Computed values

## BiAl₃O₆ (R3), Ge dopant on a Bi site (Ge_Bi), 1 in 4
PBEsol+D3 results
remark: doubtful: it includes the strain energy of another functional's geometry
substitution energy: 0.52 eV

## D03 Mg₃La, Ca dopant on a La site (Ca_La), 1 in 8
GGA-PBEsol results
remark: doubtful
substitution energy: 0.25 eV

## Mg₃ZnO₄ (P2₁/m), F dopant on an O site (F_O) (next to 3 Mg and 3 Zn), 1 in 16
SevenNet-l3i5 (machine-learned potential) results
substitution energy: 0.85 eV

## Ba3SrSi8 (R32), Zn substituting for Si (site 2 of 2), 1 in 16
PET-OMAD-S (machine-learned potential) results
substitution energy: 0.10 eV

## niobium phosphide (I4₁md), As dopant on a P site (As_P), 1 in 18
GGA-PBEsol results
substitution energy: 0.79 eV

## InAl₅P₆ (P1), Sn dopant on an Al site (Sn_Al) (site 1 of 5), 1 in 10
GGA-PBE results
substitution energy: 1.97 eV

## Hf₃ZrN₄ (P4/mmm), O dopant on a N site (O_N) (next to 2 Hf and 4 Zr), 1 in 16
SevenNet-0 (machine-learned potential) results
substitution energy: -0.94 eV

## frankdicksonite (barium fluoride), K dopant on a Ba site (K_Ba), 1 in 8
GGA-PBE results
substitution energy: 6.45 eV

## Ti6CN5 (P2/m), Pb substituting for Ti (site 2 of 4), 1 in 12
r2SCAN meta-GGA results
remark: doubtful: it includes the strain energy of another functional's geometry
substitution energy: 9.34 eV

## iron chromium sulfide (I4₁/amd), Co dopant on a Cr site (Co_Cr), 1 in 8
GGA-PBEsol results
substitution energy: 0.69 eV

## SiGe2N4 (P1), In substituting for Ge (site 6 of 8), 1 in 8
GGA-PBEsol results
remark: doubtful
substitution energy: 3.04 eV

## ZrCuSi₂ (P4/nmm), Ga dopant on a Si site (Ga_Si) (8-fold site), 1 in 16
GGA-PBEsol results
substitution energy: 0.50 eV

## WMoS₃Te (P3m1), P dopant on a S site (P_S) (site 2 of 3), under +3% of biaxial strain in the (0001) plane (on the ordered crystal's own axes), 1 in 12
PET-OMAD-S (machine-learned potential) results
remark: doubtful: it includes the strain energy of another functional's geometry
substitution energy: 1.16 eV

## ZnSiPAs (Cc), Al dopant on a Si site (Al_Si), 1 in 8
MACE-MPA-0 (machine-learned potential) results
substitution energy: -0.25 eV

## TaWN₂ (Pmm2), Cl dopant on a N site (Cl_N) (next to 4 Ta and 2 W), 1 in 16
GGA-PBEsol results
substitution energy: 5.94 eV

## TiTaCo₆ (P4/mmm), Zr dopant on a Ta site (Zr_Ta), 1 in 4
DFT-LDA results
substitution energy: 0.46 eV

## Mo2S3Te (P3m1), Bi substituting for Te, 1 in 4
DFT-LDA results
remark: doubtful: it includes the strain energy of another functional's geometry
substitution energy: 1.14 eV

## In₂GaP₂Bi (P3m1), Si dopant on a Bi site (Si_Bi), 1 in 4
DFT-LDA results
remark: doubtful: it includes the strain energy of another functional's geometry
substitution energy: -0.09 eV

## xenotime yttrium phosphate, N dopant on an O site (N_O), 1 in 24
r2SCAN meta-GGA results
substitution energy: 5.27 eV

## tantalum disulfide (R3̄m), Cl dopant on a S site (Cl_S) (site 2 of 2), 1 in 16
DFT-LDA results
remark: doubtful: it includes the strain energy of another functional's geometry
substitution energy: -0.22 eV

## α-LiAlO2 (R-3m), Ge substituting for Al, under +1% of biaxial strain in the (0001) plane ({111} on the underlying cubic axes), 1 in 13
PBEsol+D3(BJ) results
remark: doubtful: it includes the strain energy of another functional's geometry
substitution energy: 5.84 eV

## strontium nickel tungstate (I4/m), F dopant on an O site (F_O) (6-fold site), 1 in 18
GGA-PBEsol results
remark: doubtful
substitution energy: -0.23 eV

## Ga₃Al₂As₅ (Cm), Si dopant on a Ga site (Si_Ga) (site 1 of 3), 1 in 9
vdW-DF2 results
remark: doubtful: it includes the strain energy of another functional's geometry
substitution energy: 1.30 eV

## δ′-niobium nitride (P6₃/mmc), C dopant on a N site (C_N), 1 in 18
DFT-LDA results
remark: doubtful: it includes the strain energy of another functional's geometry
substitution energy: 2.15 eV

## NaBiTe₂ (R3̄m), Pb dopant on a Bi site (Pb_Bi), 1 in 7
DFT-LDA results
remark: doubtful: it includes the strain energy of another functional's geometry
substitution energy: 0.44 eV

## berndtite (tin disulfide) (P3̄m1), Hf dopant on a Sn site (Hf_Sn), 1 in 9
MACE-MPA-0+D3(BJ) (machine-learned potential) results
substitution energy: -3.13 eV

## ZnSiSb₂ (R3m), Sn dopant on a Si site (Sn_Si), 1 in 13
r2SCAN meta-GGA results
remark: doubtful: it includes the strain energy of another functional's geometry
substitution energy: -0.54 eV

## VW₃Ge₂Si₆ (C2/m), As dopant on a Si site (As_Si) (next to 1 Ge, 4 Si, 3 V and 2 W), 1 in 18
GGA-PBE results
remark: doubtful: it includes the strain energy of another functional's geometry
substitution energy: 0.49 eV

## Sn2SeTe (R-3m), Bi substituting for Sn, 1 in 14
PET-OMat-S (machine-learned potential) results
substitution energy: 0.47 eV

## Hf₃ZrS₅Se₃ (Pm), I dopant on a S site (I_S) (site 3 of 5), 1 in 10
GGA-PBE results
remark: doubtful: it includes the strain energy of another functional's geometry
substitution energy: 0.85 eV

## Sb4Se3Te3 (Pm), P substituting for Te (site 1 of 3), 1 in 12
PBE+D3(BJ) results
remark: doubtful
substitution energy: 0.80 eV

## Ge₄SSe₂Te (R3m), Cl dopant on a Se site (Cl_Se) (site 1 of 2), 1 in 8
GGA-PBEsol results
remark: doubtful: it includes the strain energy of another functional's geometry
substitution energy: 0.38 eV